Simulation summary

* Fr<sub>4</sub>AgBr<sub>3</sub> (#65): DFT (r2SCAN) onset of strong absorption (10 per μm) 2.473 eV, reflectance at 589 nm 12.23 %, refractive index at 589 nm 2.076, extinction coefficient at 589 nm 0.000, refractive index at 193 nm 1.710, extinction coefficient at 193 nm 0.450
* B8P6SbAs (Amm2), -2.4% uniaxial strain along [001]: TM theoretical band gap 0.7 eV
* Ir4NiCu5 (P3m1): HISS magnetic moment 0.2 μB/atom
* Li<sub>2</sub>MgCuF<sub>6</sub> (#123): r2SCAN+D4 density of states within about 0.2 eV of the Fermi level 0.113 states/eV per atom, spin polarisation near the Fermi level -100 %, largest spin moment on one atom 0.773 μB
* Mn<sub>2</sub>CoN (#187): SevenNet-0 (machine-learned potential) elastic constant C44 31.30 GPa, Poisson's ratio (Hill average) 0.389, longitudinal speed of sound in a polycrystal 5.341 km/s, transverse speed of sound in a polycrystal 2.280 km/s, elastic Debye temperature 353.3 K
* Hf4Ga3Al (Pmm2): DFT (r2SCAN) density 10.57 g/cm³, mean distance to the nearest neighbour 2.639 Å, lattice constant a 3.796 Å, lattice constant b 3.891 Å, lattice constant c 10.10 Å, mean distance from the Hf site to its 7 nearest neighbours 2.847 Å
* Sn<sub>2</sub>PbCdSe<sub>4</sub> (#65): N12 formation energy -0.4 eV/atom
* WPt<sub>4</sub>Ag<sub>3</sub> (#139): HSEsol density of states within about 0.2 eV of the Fermi level 0.308 states/eV per atom
* Zr<sub>4</sub>AuC<sub>2</sub>As (#187): vdW-DF2 (remark: doubtful: it includes the strain energy of another functional's geometry) formation energy -0.8 eV/atom
* Cs<sub>2</sub>YbBrCl<sub>3</sub> (#65): DFT (PBEsol) (remark: doubtful) hole mass (harmonic mean over directions) 2.817 m_e
* V<sub>2</sub>WO<sub>8</sub> (#35), ε<sub>biax</sub> = +1% in the (001) plane, all other strains zero: MACE-MPA-0 (machine-learned potential) energy relative to the unstrained cell 3.594 meV/atom, mean in-plane stress, positive in tension 4.210 GPa
* Na<sub>3</sub>Mn<sub>2</sub>BiO<sub>6</sub> (#5), ε<sub>biax</sub> = +2.25% in the (001) plane, all other strains zero: DFT (r2SCAN) electron effective mass 1.68 m_e